HSE06 on r²SCAN geometries run on amorphous InGaZnO4, In atom (bonded to 6 O at 2.14 to 2.38 Å), defect-free, quenched sample 6 (remark: such values missed their lab check, which had only other elements; a learned potential made the glass) finished: C_Q(¹¹⁵In) = -212 MHz